First-principles data

r²SCAN+rVV10 gives a free-standing (-111) slab of monoclinic (P21/c) Hf0.5Zr0.5O2 with 6 cation layers (planes alternating Hf and Zr, unpassivated, 2 Ga substituting Hf plus 1 O vacancy per 44 Å² surface cell, dopants mid-film) (remark: not checked against measurements) an average effective coordination number of Ga of 4.65, an average Ga bond length of 1.941 Å, an average q_Bader(Ga) of 1.94 e, a distance between the two closest Ga atoms of 3.50 Å, a minimum distance between Ga and the oxygen vacancy of 2.22 Å and a change in bond vectors far from the dopant atoms (mean) of 0.06 Å.